| Formula | Space group | Theory | Remark | Result |
|---|---|---|---|---|
| Zr2Cu2GeSiP2 | P-4m2 | PET-MAD-S 1.6 (machine-learned potential) | without LO-TO splitting | highest optical phonon frequency at Γ 311 cm-1 |
| In3Ga4SbAs6 | Cm | hybrid DFT (HSE06) | - | theoretical minimum direct energy gap 0.329 eV; reciprocal of the direction-averaged inverse hole effective mass 0.081 m_0 |